DFT results

At the r2SCAN-D4//ωB97X-D3(BJ) level, the gas-phase dissociative ionization e⁻ + RuI(CO) → Ru(CO)⁺ + I + 2 e⁻ (remark: not checked against measurements; a ground state's spin is unsure) shows a thermochemical onset at 0 K of 10.27 eV.

According to DFT-PBEsol, Li_ad on Al/Li-terminated L1_2-Al3Li(110) (lowest-energy displacement pattern found for the top atoms in the termination's own unit cell) (remark: the same calculation in r2SCAN missed its lab check on pure metals' adatoms; this form of the face wouldn't be stable in equilibrium) has a migration energy along [001] of 0.50 eV and an Em (⊥ [001]) of 0.50 eV.

At the HSE06 on r2SCAN geometries level, a Ga atom (bonded to 4 O at 1.83 to 1.86 Å) (the higher in coupling of 2 such) in amorphous oxide of Ga and Zn in the atomic ratio 5:1 (quenched sample no. 2, free of defects) (remark: such values missed their lab check; a learned potential made the glass) shows a ⁷¹Ga C_Q of 27.6 MHz.

According to PBE0-D3(BJ), the gas-phase reaction RuCp2 + NH3 → RuCp(NH2) + CpH has an imaginary frequency of the transition state (absolute value) of 932 cm-1, a d(N-H) of the breaking bond in the transition state of 1.476 Å, a d(Ru-C) of the breaking bond in the transition state of 2.962 Å, a forming C-H bond length in the transition state of 1.250 Å and a forming Ru-N bond length in the transition state of 2.067 Å.

At the r2SCAN+rVV10 level, potassium incorporated on the molybdenum sublattice in molybdenite (MoS2) (P63/mmc, #194) (remark: this charge state isn't settled) shows a shortest K–S bond length, q = -1 of 2.61 Å and a displacement of K from the lattice site in charge state -1 of 0.41 Å.

At the PBEsol ΔSCF on r2SCAN+rVV10 geometries level, a surface Mg atom (bonded to 4 O, and to 2 F of the adsorbate; 0.2 Å above the adsorbate-free surface's top heavy atom) beside reacted CF2 (split into CO (with O from the slab, on Mg) and 2 × F (on Mg)) on bare MgO(100) (coverage 0.71 per nm²) (remark: its lab check passed, but had no case like this; its calibration, in a metal, may not carry over; other products may be lower) shows a Mg 2p3/2 core ionization energy (relative to the vacuum level of the surface with no adsorbate, calibrated using one experimental peak) of 53.49 eV.

According to scalar-relativistic r2SCAN, an isolated neutral N–Ta atom pair (lowest-lying state found, unrestricted orbitals) has a net number of unpaired spins at a separation of 0.2 Å of 0.00, a net number of unpaired spins at a separation of 0.25 Å of 0.00, a net number of unpaired spins at a separation of 0.3 Å of 0.00, a net number of unpaired spins at a separation of 0.35 Å of 0.00, a net number of unpaired spins at a separation of 0.4 Å of 0.00 and a net number of unpaired spins at a separation of 0.45 Å of 0.00.

At the ωB97X-D3(BJ) level, gaseous GeCp(OH)⁺ (doublet, rearranged, cation of: (cyclopentadienyl)(hydroxo)germanium) shows a zero point energy (ZPE) of 2.602 eV.

According to rev-vdW-DF2//r2SCAN+rVV10, the etch step (*Ge)2GeCl2 → the surface without it + GeCl2(g) (GeCl2 leaving; once the site has reacted with 1 Cl2) on Cl-terminated Ge(100)-(2×1), one Cl per dimer atom (1.28 nm² surface cell) (remark: r2SCAN+rVV10 missed its lab check on barriers; a lower path may exist; includes the strain of a crowded layer) has an activation energy barrier of 0.35 eV, a reverse activation barrier relative to the adsorbed products of 0.30 eV and an overall barrier including desorption (largest rise from any state to a later one) of 0.35 eV.

According to HSE06 on r2SCAN+rVV10 geometries, a freestanding (111)-oriented monoclinic HfO2 (P21/c) thin film with a thickness of 2 cation layers (no adsorbates) (remark: not checked against measurements; the k-mesh can miss a band edge) has a bulk-referenced electron affinity (average of the two surfaces) of 2.40 eV.

At the r2SCAN ΔSCF level, boron incorporated on the silicon sublattice paired with the fluorine interstitial in 4H-SiC (P63mc, #186) (4H polytype, charge 0, on the Si site with 4 C at 1.89 to 1.90 Å, atom: F with 1 C at 1.49 Å and 1 B at 1.52 Å, part of the defect) (remark: such values missed their lab check, which had only other elements) shows a ΔEB(F 1s) relative to F_C (q = +1) of -0.42 eV, an initial-state component of the F 1s XPS chemical shift, referenced to fluorine substituting for carbon in the +1 charge state of -0.29 eV and a final-state component of the F 1s CLS (vs. F_C with q = +1) of -0.13 eV.

According to ωB97M-V/SMD//B3LYP-D4, the fourth transition state in the aqueous cleavage of the Si-O bond of SiF3-OB(OH)3⁻ (a cluster model of borosilicate glass) by OH⁻ (3 further explicit waters, etchant at 1 mol/L, associative path; at this point: Si-O breaks) (remark: continuum solvation is poor at so high a charge) has a Wiberg bond order (WBO) of the silicon–oxygen bond to the leaving group of 0.14, an IAO-derived charge of the silicon center of 1.96 e and a charge of the departing O atom in the intrinsic atomic orbital basis of -0.79 e.